Simulation summary

Compound  System  Functional  Remark  ΔE‡ from the separately adsorbed reactants [eV]  Activation barrier for the back reaction starting from separately adsorbed products [eV]
step NH3* + Cl* → NH2* + HCl* on Mo(321) with a preadsorbed Cl coverage of 7.2 nm⁻²  1.11 nm² cell  optB88-vdW//rev-vdW-DF2  the same calculation in rev-vdW-DF2 missed its lab check on clean surfaces' barriers; the barrier may be too high, as the path starts above the reactants' lowest state; the layer rearranges into a higher form than its reference, and a lower one may exist  2.02  0.71